Calculated properties

When orthorhombic WCr3O8 (space group Cmmm, #65) is calculated with PBE, the density of states within about 0.4 eV of the Fermi level is 0.261 states/eV per atom, the spin polarisation near the Fermi level is 75.54 % and the largest spin moment on one atom is 2.478 μB. When Fe substituting for Co (site 4 of 9) in Co9Pd5 (space group P3m1) (11.1% Fe) is calculated with PBE, the density of states within about 0.4 eV of the Fermi level is 1.025 states/eV per atom, the spin polarisation near the Fermi level is -64.81 %, the net spin moment of the cell is 18.2 μB and the largest spin moment on one atom is 2.731 μB. When Zr substituting for Ta in TiTaSi2 (space group R-3m) (14.3% Zr) is calculated with r²SCAN, the density of states within about 0.4 eV of the Fermi level is 0.496 states/eV per atom. When orthorhombic ordered PdSi0.5Ge0.5 (space group Pmc2_1, #26) is calculated with LDA, the density of states within about 0.4 eV of the Fermi level is 0.272 states/eV per atom.